Task: estimate the r2SCAN+rVV10 result for CsRbCdI$_{4}$ in P2$_{1}$/m.
Answer: quadrupole coupling size (Rb) 7.09 MHz, highest NQR line (Rb) 3.60 MHz, field gradient Vzz (Cd) -1.28 ×10²¹ V/m² and field gradient's asymmetry (Cd) 0.61

Q: What does r²SCAN give for La$_{6}$ZnGe in I4/mmm?
A: The quadrupole coupling size (Ge) is 6.39 MHz and the highest NQR line (Ge) is 1.07 MHz.

Q: What does r²SCAN give for MgCoRh$_{2}$N in P4/mmm?
A: The quadrupole coupling size (N) is 0.924 MHz and the highest NQR line (N) is 0.758 MHz.

Task: estimate the r²SCAN result for SrNiAl$_{4}$ in Cmcm.
Answer: quadrupole coupling size (Ni) 5.05 MHz and highest NQR line (Ni) 2.73 MHz

Task: estimate the r2SCAN+rVV10 result for RbSrSb in Pnma.
Answer: quadrupole coupling size (Sr) 17.1 MHz, highest NQR line (Sr) 2.81 MHz, field gradient Vzz (Sb) 2.20 ×10²¹ V/m², field gradient's asymmetry (Sb) 0.13, quadrupole coupling size (Sb) 28.9 MHz and highest NQR line (Sb) 8.65 MHz

Task: estimate the r2SCAN+rVV10 result for NiVSe$_{4}$ in P2/m.
Answer: quadrupole coupling size (V) 4.98 MHz and highest NQR line (V) 1.05 MHz

Q: What does r²SCAN give for Lu$_{4}$Rh$_{7}$Ge$_{6}$ in Im$\bar{3}$m?
A: The quadrupole coupling size (Ge) is 10.2 MHz and the highest NQR line (Ge) is 1.71 MHz.

Task: estimate the r²SCAN result for LaCoZn2 in R3m.
Answer: quadrupole coupling size (Co) 46.7 MHz and highest NQR line (Co) 9.93 MHz

Task: estimate the r²SCAN result for NbNiB3 in Cmcm.
Answer: quadrupole coupling size (Ni) 16.4 MHz and highest NQR line (Ni) 8.74 MHz

Task: estimate the r2SCAN+rVV10 result for Cs2ReI2Br4 in I4/mmm.
Answer: quadrupole coupling size (Re) 156 MHz, highest NQR line (Re) 46.8 MHz, field gradient Vzz (I) 50.2 ×10²¹ V/m², field gradient's asymmetry (I) 0.00, quadrupole coupling size (I) 835 MHz and highest NQR line (I) 251 MHz

Task: estimate the r²SCAN result for KAuZrS$_{3}$ in P2$_{1}$/m.
Answer: quadrupole coupling size (Zr) 19.0 MHz and highest NQR line (Zr) 5.12 MHz

Q: What does r2SCAN+U give for NaCeTiO$_{4}$ in P4/nmm?
A: The quadrupole coupling size (Ti) is 14.1 MHz and the highest NQR line (Ti) is 3.02 MHz.

Q: What does r²SCAN give for HfTi$_{2}$Se in Cmcm?
A: The quadrupole coupling size (Ti) is 14.7 MHz, the highest NQR line (Ti) is 3.15 MHz, the field gradient Vzz (Se) is 2.95 ×10²¹ V/m² and the field gradient's asymmetry (Se) is 0.98.

Q: What does r2SCAN+U+rVV10 give for RbSrMnI$_{5}$ in C2/c?
A: The quadrupole coupling size (Sr) is 35.7 MHz, the highest NQR line (Sr) is 5.93 MHz, the field gradient Vzz (Mn) is -1.26 ×10²¹ V/m², the field gradient's asymmetry (Mn) is 0.37, the quadrupole coupling size (Mn) is 10.1 MHz and the highest NQR line (Mn) is 2.95 MHz.

Q: What does r²SCAN give for La(SH)S in P2$_{1}$/m?
A: The quadrupole coupling size (H) is 0.154 MHz and the highest NQR line (H) is 0.116 MHz.

Q: What does r²SCAN give for AgCu$_{2}$SbS$_{4}$ in I$\bar{4}$2m?
A: The quadrupole coupling size (S) is 27.2 MHz and the highest NQR line (S) is 13.7 MHz.